Relaxed structures from a DFT study of a vacancy of F next to interstitial H in CaF2 (Fm-3m)

They can include metastable forms, forms that only their symmetry keeps from distorting, and reference structures, such as a clean host or a free molecule. Many lattices were held, and may come from another functional. Learned potentials proposed many of the starting structures, and made any amorphous part.

A supercell with the defect (24 Ca, 47 F and 1 H atoms), relaxed in r2SCAN:
72
Lattice="2.7193 5.4386 8.1578 -5.4386 -2.7193 8.1578 10.8771 -2.7193 2.7193" pbc="T T T"
Ca 0 -0.001 0.001
Ca 2.719 0 2.721
F -1.358 -1.358 4.08
F 1.358 -1.36 4.078
F 4.08 -1.359 4.089
F 6.798 -1.361 4.077
F 9.518 -1.359 4.08
F 1.359 1.363 4.08
F 4.077 1.359 4.077
Ca 2.719 -2.719 5.438
Ca 8.156 -2.72 5.439
Ca 0.001 0 5.439
Ca 5.44 0.001 5.437
Ca 2.718 2.718 5.439
F -1.356 -1.361 6.798
F 1.371 -1.359 6.799
H 4.083 -1.358 6.798
F 6.791 -1.358 6.798
F 9.512 -1.36 6.798
F 1.356 1.359 6.799
F 4.081 1.352 6.798
F 6.799 1.36 6.797
Ca 0.002 -2.72 8.159
Ca 5.44 -2.72 8.158
Ca -2.719 -0.001 8.159
Ca 2.719 0.001 8.158
Ca 8.156 0 8.158
Ca -0.001 2.72 8.158
Ca 5.439 2.717 8.159
F 1.362 -4.078 9.517
F 4.08 -4.08 9.518
F 6.803 -4.081 9.52
F -4.081 -1.362 9.519
F -1.358 -1.359 9.517
F 1.358 -1.36 9.517
F 4.081 -1.357 9.508
F 6.798 -1.363 9.518
F 9.518 -1.359 9.518
F -1.362 1.359 9.517
F 1.359 1.363 9.519
F 4.077 1.36 9.518
F 6.799 1.36 9.517
F 9.515 1.359 9.517
F 12.238 1.361 9.517
F 1.357 4.078 9.517
F 4.08 4.08 9.518
F 6.797 4.077 9.521
Ca 2.72 -2.719 10.875
Ca -0.001 0.001 10.877
Ca 5.439 0 10.875
Ca 2.718 2.719 10.878
Ca 8.158 2.719 10.879
F 1.362 -1.357 12.234
F 4.077 -1.361 12.233
F 6.8 -1.359 12.237
F -1.36 1.36 12.238
F 1.357 1.359 12.238
F 4.079 1.36 12.235
F 6.796 1.357 12.234
F 9.518 1.361 12.237
Ca 5.438 -2.719 13.596
Ca 2.719 0 13.596
Ca 8.157 0.001 13.596
Ca 0.001 2.718 13.597
F 4.08 -1.358 14.955
F 6.796 -1.358 14.956
F -1.361 1.353 14.956
F 1.361 1.361 14.959
F 4.077 1.357 14.956
F 6.799 1.369 14.956
F 9.516 1.357 14.957
Ca 5.438 0.001 16.316

A supercell with the defect (24 Ca, 47 F and 1 H atoms), relaxed in HSE06:
72
Lattice="2.7193 5.4386 8.1578 -5.4386 -2.7193 8.1578 10.8771 -2.7193 2.7193" pbc="T T T"
Ca 0.001 -0.001 0.001
Ca 2.719 0 2.721
F -1.36 -1.359 4.08
F 1.358 -1.359 4.078
F 4.079 -1.361 4.094
F 6.8 -1.359 4.076
F 9.518 -1.359 4.08
F 1.357 1.362 4.079
F 4.078 1.361 4.077
Ca 2.719 -2.719 5.439
Ca 8.156 -2.719 5.439
Ca 0.001 0.001 5.438
Ca 5.437 -0.001 5.44
Ca 2.719 2.718 5.438
F -1.352 -1.359 6.798
F 1.375 -1.359 6.798
H 4.079 -1.361 6.799
F 6.784 -1.359 6.798
F 9.512 -1.36 6.798
F 4.079 1.345 6.799
F 1.358 1.361 6.798
F 6.799 1.361 6.798
Ca 0.002 -2.72 8.159
Ca 5.439 -2.719 8.157
Ca -2.718 -0.001 8.159
Ca 2.72 -0.001 8.157
Ca 8.156 0 8.158
Ca 0 2.719 8.158
Ca 5.439 2.717 8.159
F 1.36 -4.08 9.518
F 4.08 -4.081 9.519
F 6.802 -4.083 9.52
F -4.078 -1.36 9.518
F -1.36 -1.36 9.518
F 1.358 -1.36 9.518
F 4.079 -1.36 9.502
F 6.8 -1.361 9.519
F 9.518 -1.359 9.517
F -1.361 1.36 9.518
F 1.358 1.36 9.519
F 4.078 1.362 9.518
F 6.799 1.36 9.517
F 9.517 1.36 9.516
F 12.236 1.36 9.518
F 1.359 4.08 9.517
F 4.08 4.08 9.517
F 6.799 4.078 9.523
Ca 2.719 -2.719 10.874
Ca 0 0.001 10.877
Ca 5.439 0 10.874
Ca 2.718 2.72 10.877
Ca 8.158 2.719 10.88
F 1.361 -1.358 12.235
F 4.079 -1.36 12.23
F 6.798 -1.36 12.238
F -1.36 1.361 12.238
F 1.359 1.36 12.238
F 4.077 1.358 12.236
F 6.797 1.357 12.234
F 9.517 1.359 12.237
Ca 5.438 -2.718 13.595
Ca 2.719 0 13.595
Ca 8.158 0.002 13.596
Ca 0.001 2.718 13.598
F 4.079 -1.361 14.954
F 6.798 -1.353 14.956
F -1.36 1.352 14.956
F 1.359 1.359 14.959
F 4.077 1.359 14.955
F 6.798 1.376 14.956
F 9.519 1.358 14.957
Ca 5.438 0.002 16.316

A supercell with the defect (24 Ca, 47 F and 1 H atoms), relaxed in PBEsol:
72
Lattice="2.7193 5.4386 8.1578 -5.4386 -2.7193 8.1578 10.8771 -2.7193 2.7193" pbc="T T T"
Ca 0.001 -0.001 0.001
Ca 2.719 0 2.722
F -1.36 -1.358 4.08
F 1.357 -1.359 4.077
F 4.079 -1.36 4.095
F 6.8 -1.359 4.076
F 9.518 -1.359 4.08
F 1.357 1.363 4.079
F 4.078 1.361 4.077
Ca 8.155 -2.719 5.439
Ca 0.002 0.001 5.438
Ca 5.439 0.001 5.438
Ca 2.719 2.718 5.439
F -1.352 -1.36 6.798
F 1.377 -1.36 6.798
H 4.079 -1.36 6.799
F 6.783 -1.359 6.798
F 9.511 -1.36 6.798
F 4.079 1.344 6.798
F 1.357 1.361 6.798
F 6.8 1.362 6.797
Ca 0.003 -2.72 8.159
Ca 5.44 -2.72 8.159
Ca -2.718 -0.001 8.159
Ca 2.718 0.001 8.158
Ca 8.156 0 8.158
Ca 5.439 2.716 8.159
F 1.36 -4.079 9.517
F 4.081 -4.081 9.519
F 6.804 -4.084 9.521
F -4.079 -1.36 9.52
F -1.36 -1.36 9.517
F 1.358 -1.359 9.518
F 4.079 -1.359 9.5
F 6.8 -1.362 9.519
F 9.518 -1.359 9.517
F -1.361 1.361 9.518
F 1.357 1.362 9.52
F 4.078 1.361 9.518
F 6.799 1.359 9.517
F 9.516 1.36 9.517
F 12.237 1.36 9.517
F 1.358 4.08 9.517
F 4.08 4.079 9.517
F 6.799 4.078 9.524
Ca 2.72 -2.719 10.873
Ca -0.001 0.001 10.877
Ca 5.439 0 10.874
Ca 10.876 0.001 10.877
Ca 2.718 2.72 10.877
Ca 8.158 2.719 10.88
F 1.362 -1.358 12.234
F 4.079 -1.36 12.229
F 6.798 -1.36 12.238
F -1.36 1.36 12.238
F 1.359 1.36 12.239
F 4.077 1.358 12.234
F 6.797 1.357 12.234
F 9.517 1.36 12.237
Ca 5.438 -2.718 13.595
Ca 2.719 0 13.595
Ca 8.158 0.002 13.597
Ca 0.002 2.718 13.598
Ca 5.437 2.718 13.595
F 4.08 -1.36 14.954
F 6.798 -1.353 14.956
F -1.36 1.351 14.956
F 1.36 1.36 14.96
F 4.077 1.358 14.955
F 6.798 1.377 14.956
F 9.519 1.357 14.957
Ca 5.438 0.002 16.316

A supercell with the defect (24 Ca, 47 F and 1 H atoms), relaxed in RPBE:
72
Lattice="2.7193 5.4386 8.1578 -5.4386 -2.7193 8.1578 10.8771 -2.7193 2.7193" pbc="T T T"
Ca 2.718 0.001 2.721
F -1.36 -1.359 4.08
F 1.359 -1.356 4.079
F 4.079 -1.36 4.102
F 6.798 -1.361 4.079
F 9.517 -1.359 4.079
F 1.354 1.365 4.076
F 4.075 1.36 4.079
Ca 2.729 -2.708 5.45
Ca 8.156 -2.721 5.438
Ca 0.001 0.001 5.437
Ca 5.428 -0.01 5.449
Ca 2.718 2.718 5.437
F -1.35 -1.359 6.799
F 1.382 -1.36 6.799
H 4.08 -1.359 6.798
F 6.775 -1.36 6.798
F 9.508 -1.359 6.797
F 4.079 1.336 6.798
F 1.361 1.359 6.795
F 6.798 1.36 6.8
Ca 5.428 -2.708 8.147
Ca 2.731 -0.011 8.147
Ca -5.438 -2.719 8.156
Ca 0.002 -2.721 8.16
Ca -2.72 0 8.156
Ca 8.155 0.001 8.159
Ca 0.003 2.716 8.158
Ca 5.44 2.717 8.16
F 1.358 -4.081 9.52
F 4.078 -4.078 9.518
F 6.8 -4.081 9.516
F -4.079 -1.36 9.517
F -1.36 -1.361 9.517
F 1.36 -1.362 9.517
F 4.079 -1.359 9.495
F 6.798 -1.359 9.517
F 9.518 -1.36 9.516
F -1.36 1.359 9.517
F 1.363 1.357 9.516
F 4.081 1.359 9.517
F 6.801 1.361 9.52
F 9.518 1.359 9.516
F 12.237 1.359 9.516
F 1.36 4.079 9.517
F 4.081 4.079 9.517
F 6.799 4.078 9.528
Ca 2.716 -2.72 10.877
Ca 0.002 -0.002 10.877
Ca 5.439 0.003 10.876
Ca 2.721 2.717 10.877
Ca 8.159 2.718 10.881
F 1.357 -1.362 12.239
F 4.078 -1.358 12.226
F 6.797 -1.36 12.237
F -1.36 1.36 12.237
F 1.359 1.36 12.238
F 4.081 1.362 12.239
F 6.8 1.36 12.237
F 9.52 1.357 12.236
Ca 5.436 -2.717 13.594
Ca 2.719 0.001 13.595
Ca 8.159 0.002 13.595
Ca -0.001 2.72 13.597
F 4.08 -1.36 14.953
F 6.798 -1.35 14.956
F -1.359 1.349 14.956
F 1.359 1.36 14.961
F 4.078 1.36 14.958
F 6.798 1.382 14.957
F 9.517 1.36 14.954
Ca 5.438 0.002 16.317
